TlYI4 (P-1)
functional: r2SCAN meta-GGA
computed least direct gap: 3.17 eV

cadmium germanium nitride (I-42d)
functional: HSEsol
computed least direct gap: 2.12 eV
density: 6.97 g/cm³
energy above competing phases: 40 meV/atom

NaTl3Be2F8 (P-3m1)
functional: HSE06 hybrid DFT
computed least direct gap: 5.41 eV
density: 6.03 g/cm³
energy above competing phases: 1 meV/atom

RbNi2AlO6 (P-31m)
functional: HSE06 hybrid DFT
computed least direct gap: 3.45 eV

Cs3Au2Cl (Cmcm)
functional: HSE06 hybrid DFT
computed least direct gap: 1.84 eV

Na4TlF5 (R-3m)
functional: HSE06 hybrid DFT
computed least direct gap: 3.02 eV

CsCu2VSe4 (P21)
functional: r2SCAN meta-GGA
computed least direct gap: 1.15 eV

cubic Rb2KGaF6
functional: HSE06 hybrid DFT
computed least direct gap: 8.29 eV
density: 3.74 g/cm³
energy above competing phases: -24 meV/atom

NaLiSiF6 (P312)
functional: r2SCANh
computed least direct gap: 10.17 eV
density: 2.87 g/cm³
energy above competing phases: -3 meV/atom

KAsO3 (Pbcn)
functional: HSE06 hybrid DFT
computed least direct gap: 5.33 eV

LiTaS3 (Cmcm)
functional: HSE06 hybrid DFT
computed least direct gap: 0.73 eV

chalcopyrite lithium indium diselenide (I-42d)
functional: HSE06 hybrid DFT
computed least direct gap: 2.61 eV
expt.: LiInSe2 (Pna21): band gap 2.83 eV (298 K)

diarsenic tetraiodide (P-1)
functional: HSE06 hybrid DFT
computed least direct gap: 2.43 eV

calcium hexafluorotitanate (Fm-3m)
functional: PBE0
computed least direct gap: 7.93 eV
density: 2.39 g/cm³
energy above competing phases: -70 meV/atom

Na3Al3Sb4 (I-43d)
functional: HSE06 hybrid DFT
computed least direct gap: 1.17 eV

SrThI6 (P-31c)
functional: HSE06 hybrid DFT
computed least direct gap: 4.08 eV

LiH6AsO6 (P31c)
functional: r2SCAN+rVV10
computed least direct gap: 5.38 eV

lithium periodate (P2/c)
functional: HSE06 hybrid DFT
computed least direct gap: 2.95 eV

lanthanum yttrium oxide (P21/m)
functional: HSE06 hybrid DFT
computed least direct gap: 5.61 eV

Cu3ScS3 (R-3)
functional: HSE06 hybrid DFT
computed least direct gap: 2.33 eV
density: 4.75 g/cm³
energy above competing phases: 8 meV/atom
expt.: Cu3ScS3 (trigonal, P-3): band gap 1.86 eV (thermal gap from conductivity)

Tl2AuTaTe4 (I-42m)
functional: HSE06 hybrid DFT
computed least direct gap: 0.91 eV

monoclinic magnesium pyroborate
functional: PBE0
computed least direct gap: 8.02 eV
density: 2.91 g/cm³
energy above competing phases: -11 meV/atom
expt.: density 2.91 g/cm³ (suanite, calculated from X-ray cell)

Hg3(AsO4)I (Pc)
functional: HSE06+D3
computed least direct gap: 2.33 eV
density: 9.26 g/cm³
energy above competing phases: 25 meV/atom

KGeIO6 (P312)
functional: HSE06 hybrid DFT
computed least direct gap: 4.75 eV